DFT results

r2SCAN gives an O atom (bonded to 3 Ga; 3.33 Å from the defect) at an O vacancy holding one H (charge +1; as H on metal; the missing O was bonded to 3 Ga; nearest metals Ga at 1.8 Å, Ga at 1.9 Å, Ga at 2.2 Å, Ga at 3.6 Å and Ga at 3.8 Å) in amorphous In-Ga-O with In:Ga = 1:5 (remark: not checked against measurements; a learned potential made the glass; without the cell's charged background, about 0.2 eV higher per unit of positive charge; with the core hole its sign may differ) an initial-state O 1s binding-energy shift (relative to its element's mean in the defect-free film) of 0.32 eV and an initial-state O 1s binding-energy shift (relative to the same atom without the defect) of 0.04 eV. HSE06 predicts that an N vacancy near the interface of Si2N2O on Si(001) (3.3 Å into the amorphous Si2N2O from interface 1, at a site bonded to 3 Si) (remark: one site in one model; this method missed its lab check) has an effective correlation energy U (charge 0) of 0.49 eV. ωB97X-D3(BJ) predicts that gaseous CuF(hfac)⁻ (singlet, anion of: fluoro(hexafluoroacetylacetonato)copper) has a zero-point energy of 1.849 eV. RPBE//rev-vdW-DF2 gives CH2* on CO-precovered Mo(110), 12.5 CO nm⁻² (slab cell with a surface area of 1.12 nm²) (remark: the same calculation in rev-vdW-DF2 missed its lab check on clean surfaces) a formation energy (against CH4(g) and H2(g)) of 2.09 eV and a change in adsorption energy from the clean surface (positive if weaker) of 1.38 eV. r2SCAN gives an O atom (bonded to 1 In and 2 Ga; 3.98 Å from the defect) at an O vacancy (charge 0; the missing O was bonded to 2 In and 2 Ga; nearest metals Ga at 1.6 Å, In at 2.0 Å, In at 2.2 Å, Ga at 2.2 Å and Zn at 3.5 Å) in amorphous In-Ga-Zn oxide (In:Ga:Zn = 2:3:1) (remark: such values missed their lab check; a learned potential made the glass) a quadrupole coupling C_Q of ¹⁷O of 4.70 MHz and a field-gradient asymmetry η of 0.41. PBEsol predicts that structurally amorphous Ta45C30N25 (quenched from the melt) (remark: some light atoms bonded to each other; a learned potential made the glass) has a density of 12.4 g/cm³. HSE06 predicts that a Si dangling bond (backed by three C) with N in place of the Si near the interface of SiO2 on the polar faces of 4H-SiC (model 3) (4H-SiC(0001) Si-face/SiO2, interface no. 1, 0.7 Å on the semiconductor side) (remark: one site in one model) has a net spin moment (charge state -1) of 1 μB, a length of the N atom's shortest bond, to C (charge state -1) of 1.491 Å, an intrinsic atomic orbital (IAO) charge of the N atom (charge state -1) of -0.34 e and a largest Hirshfeld spin of one atom, on N (charge state -1) of 0.52 μB. HSE06 gives Pt_i diffusion in hexagonal lanthana (space group P-3m1, trigonal) (path: the lowest for long-range travel within one plane, charge 0) (remark: a rival form or path lies close; not checked against measurements) a migration volume (positive if pressure raises the barrier) of -3.1 Å³, a slope of the migration barrier with tensile biaxial strain in the (001) plane of 36 meV/%, a slope of the migration barrier with tensile strain under uniaxial stress along [100] (minimum over orientations) of -33 meV/% and a slope of the migration barrier with tensile strain under uniaxial stress along [100] (maximum over orientations) of 45 meV/%. transition-state theory on rev-vdW-DF2//r2SCAN+rVV10 predicts that the reaction C2H5* + H* → C2H6(g) (recombinative desorption) at two neighbouring top atoms (N-C2H5 and N-H) on H/GaN(000-1), with the reaction site excluded from the H coverage (H on 3 of every 4 surface atoms, 1.05 nm² slab cell) (remark: r2SCAN+rVV10 missed its lab check on barriers; a spin crossing wasn't calculated; its electronic state is in doubt) has a log10 of the rate constant of crossing the barrier in s⁻¹ (700 °C) of -3.3, a log10 of the rate constant of crossing the barrier in s⁻¹ (900 °C) of 0.0 and a log10 of the rate constant of crossing the barrier in s⁻¹ (1100 °C) of 2.3. ωB97M-V//ωB97X-D3(BJ) predicts that the gas-phase dissociation Zr(NMe2)3(O2CH)⁺ → Zr(NMe2)3⁺ + O2CH (remark: not checked against measurements) has a dissociation energy at 0 K of 4.07 eV. DD-PBE0 on HSE06 geometries gives an O monovacancy next to a Zn-on-Ga antisite defect (V_O–Zn_Ga) in monoclinic IGZO (space group P2/m, monoclinic) (Ga and Zn ordered in rows, charge 0, spin 1/2, on the O site with 2 Ga and 2 Zn at a mean 1.99 Å, about Cs symmetry, nucleus: In with 6 O at 2.15 to 2.23 Å, 3.56 Å from the atom with the most spin, mean of 2 alike) (remark: this charge is never the stable one) a quadrupole coupling eQVzz/h of ¹¹⁵In of 185 MHz and a net spin on the atom (in its Voronoi cell) of 0.003 electrons. DD-r2SCAN predicts that a Ga monovacancy next to a substitutional S impurity at the O site (V_Ga–S_O) in β-gallium(III) oxide (space group C2/m, monoclinic) (Ga site with 4 O neighbours at a mean 1.84 Å and O site with 3 Ga neighbours at a mean 1.87 Å, magnetic moment 1 μ_B at q = +2 and 0 μ_B at q = +1, metastable configuration at q = +1) (remark: it has rearranged away from the named sites; one charge is never the lowest (negative U); the same atoms are lower as another defect; the host also self-traps holes; such values missed their lab check) has a vertical emission energy if radiative (hole capture at charge +1) of 2.13 eV and a vertical photoionization energy (hole release from charge +2) of 5.40 eV.